DFT results

Formula, Case, Theory, Remark, Result
the reaction CH3N* → CH2N* + H* on Ir(111), -, RPBE//rev-vdW-DF2, -, activation barrier from the adsorbed reactant 1.18 eV
gaseous SnCl3(OH), name: trichloro(hydroxo)tin, B2GP-PLYP-D3(BJ)//ωB97X-D3(BJ), not checked against measurements, vertical ionization energy 11.97 eV; adiabatic ionization energy 11.19 eV; vertical electron affinity 1.03 eV; adiabatic electron affinity 2.25 eV; anion vertical detachment energy 3.65 eV
the gas-phase dissociative ionization e⁻ + AsH2(NH2) → AsH2⁺ + NH2 + 2 e⁻, -, CCSD(T)//ωB97X-D3(BJ), not checked against measurements, thermochemical threshold energy at 0 K 12.03 eV
m-ZrO₂, "Fe replacing Zr, charge +2, spin 3, about C1 symmetry, nucleus: Zr with 7 O at 2.04 to 2.28 Å, 3.13 Å from the atom with the most spin", hybrid DFT (HSE06), hardly checked against measurements for such a metal; the isotropic part is numerically unsure by about 3 MHz; the isotropic part lacks core polarization, principal ⁹¹Zr hyperfine value (smallest in size) -1.86 MHz; principal ⁹¹Zr hyperfine value (middle in size) -2.27 MHz; principal ⁹¹Zr hyperfine value (largest in size) -3.44 MHz
clean Si-terminated IrSi(100) surface (MnP-type structure), "cut with its top layer 1.00 Å above the next (Ir) layer, primitive surface cell", PBEsol + Boltzmann transport, the same calculation in r2SCAN missed its lab check on pure metals, "diffuseness 1 - p of electron scattering (share of drift momentum lost, 0 if specular) 0.196; added resistivity times thickness per surface of a thick film (averaged over current directions) 4.23 μΩ cm nm; added resistivity times thickness per surface of a thick film (current along [010]) 0.22 μΩ cm nm; added resistivity times thickness per surface of a thick film (current along [001]) 8.29 μΩ cm nm; diffuseness 1 - p of electron scattering (share of drift momentum lost, 0 if specular) (before relaxation) 0.060; added resistivity times thickness per surface of a thick film (if it were fully diffuse) 21.52 μΩ cm nm"
gas-phase reaction AsCl2(SH) → AsCl2 + SH, -, a collision-limit estimate on r2SCAN-D4//PBE0-D3(BJ), not checked against measurements, log10 of an upper bound on the high-pressure rate constant in s⁻¹ (200 °C) -9.2; log10 of an upper bound on the high-pressure rate constant in s⁻¹ (300 °C) -4.6; log10 of an upper bound on the high-pressure rate constant in s⁻¹ (400 °C) -1.4
the aqueous cleavage of the Hf-N bond of Hf(NH2)3-NHHf(NH2)3 (a cluster model of a nitrogen-rich nitride of Hf) by HCl, "3 further explicit waters, etchant at 1 mol/L, its parts already together, a path on which the metal first binds the new group", r2SCAN-D4/SMD//B3LYP-D4, "this method missed its lab check; includes the metal's uptake of water; the metal may hold too few waters; forms with a further bridge, which can be much lower, were left out", "Gibbs energy of the reactant complex relative to the separated reactants (25 °C) -421.5 kJ/mol; Gibbs energy of the intermediate relative to the separated reactants (with the bond whole and a new group other than water on the metal, 25 °C) -445.8 kJ/mol; Gibbs energy of the product complex relative to the separated reactants (25 °C) -402.8 kJ/mol"
gaseous Te(iPr)2, name: diisopropyltellurium, ωB97M-V//ωB97X-D3(BJ), the ion is at best metastable, Te 5p share of the extra electron's orbital in the fragmented anion 93 %; root-mean-square radius of the extra electron's orbital in the fragmented anion 1.9 Å
a-InGaZnO (In:Ga:Zn = 3:1:1), "Zn atom (neighbours O at 1.91, 1.97, 1.99 and 2.03 Å; nearest metal Ga at 2.89 Å), defect-free, quenched sample 1", DFT (r2SCAN), not checked against measurements; a learned potential made the glass, initial-state Zn 1s binding-energy shift (relative to its element's mean in the defect-free film) -0.17 eV
a-In-Zn-O (cation ratio In:Zn = 1:3), "Zn atom (bonded to 4 O; 3.35 Å from the defect) (the lower in coupling of 2 such) at an O vacancy holding one H (charge +1; as H on metal; the missing O was bonded to 4 Zn; nearest metals Zn at 1.7 Å, Zn at 2.0 Å, Zn at 2.4 Å, Zn at 2.6 Å and Zn at 3.4 Å)", DFT (r2SCAN), such values missed their lab check; a learned potential made the glass; includes a lasting rearrangement of the glass, quadrupole coupling C_Q of ⁶⁷Zn 12.2 MHz; field-gradient asymmetry η 0.44
amorphous SiCN:H dielectric whose H atomic fraction is 21% (represented by Si₄₆N₃₂C₂₆H₂₈), "reaction Si-N + H2O → Si-OH + H-N of one molecule with one Si-N bond, at one 1.79 Å bond picked as typical, with the attacked Si bonded to 4 N, and the leaving N to 3 Si at angles of 115° and 124° to the bond", r2SCAN+rVV10, this method missed its lab check on reaction energies; the glass is a bond-switching model; this glass's gap and easiest reactions may be those of defects, "free energy of reaction (each gas at 1 bar, 25 °C) 1.99 eV; free energy of reaction (each gas at 1 bar, 400 °C) 2.65 eV; free energy of reaction (each gas at 1 bar, 900 °C) 3.52 eV"
fluorinated m-HfO₂(1̄11) with 18.3 F/nm², "reaction Hf(hfac)* + 3 F* → Hf vacancy + HfF3(hfac)(g) at a top Hf atom (originally bonded to already come out onto the surface, 6.3 Å from its site, and has 6 F), in a rebuilt form of the surface, 1.31 nm² cell", rev-vdW-DF2//r2SCAN+rVV10, "not checked against measurements; the surface has many rebuilt forms, and lower ones may exist; the surface is metastable, as it has a lower form", desorption energy of the etch product 2.30 eV
clean Cu(111) surface after uptake of 9.1 I atoms/nm², "reaction I(g) → I(surface), 0.66 nm² cell", rev-vdW-DF2//r2SCAN+rVV10, "r2SCAN+rVV10 missed its lab check; a rebuilt layer, which a real surface needn't reach", mean reaction energy (from zero up to this coverage) -2.25 eV
polar orthorhombic (Pca21) HfO2 with Gd on 3.12% of the cation sites and F on 1.56% of the anion sites, "stress-free, one quasi-random Hf31GdO63F cell, uniform polarization reversal with the polar and spacer layers swapping roles", DFT (r2SCAN), the same calculation in r2SCAN+rVV10 missed its lab check; another path to the same state is lower; real films switch at far lower fields, intrinsic coercive field from the path's steepest slope (forward) 16.9 MV/cm; intrinsic coercive field from the path's steepest slope (backward) 13.8 MV/cm
wurtzite GaN, Ru replacing Ga, DFT (r2SCAN), -, "distance from the Ru atom to its nearest neighbour, N (charge 0) 2.00 Å; displacement of the Ru atom from the lattice site (charge 0) 0.14 Å"
the reaction 3 Rh(CH2CHCH2)3(g) + 8 SiH2I2(g) → Rh3Si4(s) + 4 SiI4(g) + 9 CH3CHCH2(g) + 7/2 H2(g), -, r2SCAN+rVV10//rev-vdW-DF2, "this method missed its lab check, putting depositions too far uphill", electronic reaction energy -11.63 eV; reaction free energy with each gas at 1 bar (200 °C) -14.96 eV; reaction free energy with each gas at 1 bar (300 °C) -15.73 eV; reaction free energy with each gas at 1 bar (400 °C) -16.49 eV